GGA-PBEsol gives In (space group I4/mmm, #139) an average Fermi velocity of 15.31 10⁵ m/s.

r²SCAN gives BaCu3 (space group R-3m, #166) (on the lattice of BaPt3) (remark: doubtful) an average Fermi velocity of 5.810 10⁵ m/s.

LAK gives CaSn2Bi (space group P4/mmm, #123) (remark: doubtful) an average Fermi velocity of 7.746 10⁵ m/s.

HISS predicts that IrPt (space group P4/mmm, #123) (remark: doubtful) has an average Fermi velocity of 5.518 10⁵ m/s.

r²SCAN gives In3Al (space group Cmmm) (remark: doubtful) an average Fermi velocity of 12.53 10⁵ m/s.

r2SCAN+SOC gives CuGaSe2 (space group P3m1, #156) (on the lattice of CuInSe2) (remark: doubtful) an average Fermi velocity of 2.409 10⁵ m/s.

TPSS predicts that Lu2PtPd (space group Fm-3m, #225) (remark: doubtful) has an average Fermi velocity of 7.355 10⁵ m/s.

r2SCAN+D4 gives AuSbAs (space group P3m1, #156) (remark: doubtful) an average Fermi velocity of 10.25 10⁵ m/s.

r²SCAN gives NiAs-type TiSe (space group P63/mmc, #194) (-2% biaxial strain in the (11-20) plane) (remark: doubtful) an average Fermi velocity of 2.403 10⁵ m/s.

r²SCAN gives LaSc2Zn (space group P4/mmm, #123) (remark: doubtful) an average Fermi velocity of 2.804 10⁵ m/s.

HSE predicts that BaIrNiCu (space group R3m) (-0.8% biaxial strain in the (0001) plane) (remark: doubtful) has an average Fermi velocity of 5.704 10⁵ m/s.

GGA-PBEsol gives NiAs-type CrTe (remark: doubtful) an average Fermi velocity of 3.654 10⁵ m/s.

r²SCAN predicts that CaSn2Sb (space group P4/mmm, #123) (-3% biaxial strain in the (001) plane) (remark: doubtful) has an average Fermi velocity of 8.108 10⁵ m/s and an E_strained − E_unstrained of 12.52 meV per atom.

HSE12 predicts that CaTiPd2 (space group P4/mmm, #123) (remark: doubtful) has an average Fermi velocity of 4.437 10⁵ m/s.

LDA+U gives La2AgMg (space group Amm2, #38) an average Fermi velocity of 3.345 10⁵ m/s.

DFT-LDA predicts that LiAgCu (space group Imm2) (remark: doubtful) has an average Fermi velocity of 9.285 10⁵ m/s.

SCAN gives Pt2CuAl (space group Pmmm, #47) (remark: doubtful) an average Fermi velocity of 8.925 10⁵ m/s.

HSE predicts that In2PtAg (space group P4/mmm, #123) (remark: doubtful) has an average Fermi velocity of 10.60 10⁵ m/s.

HSEsol predicts that BaAgCuZn (space group R3m) (remark: doubtful) has an average Fermi velocity of 6.570 10⁵ m/s.

GGA-PBEsol gives MgCd2Sn (space group P4/mmm, #123) (remark: doubtful) an average Fermi velocity of 11.07 10⁵ m/s.

GGA-PBEsol gives Sc3Zr (space group Pm-3m, #221) (remark: doubtful) an average Fermi velocity of 2.008 10⁵ m/s.

HSE predicts that ZrAl (space group Cmcm, #63) (on the lattice of ZrSi) (remark: doubtful) has an average Fermi velocity of 5.098 10⁵ m/s.

GGA-PBEsol predicts that BaAl3 (space group Pmmm, #47) (remark: doubtful) has an average Fermi velocity of 7.595 10⁵ m/s.

r²SCAN gives beta-PdCu an average Fermi velocity of 3.302 10⁵ m/s, an isotropic shear modulus μ (Hill approximation) of 52.38 GPa, a Hill Young's modulus E_H of 142.8 GPa, an elastic constant C11 of 200.8 GPa, an elastic constant C12 of 161.5 GPa and an elastic constant C44 of 98.48 GPa.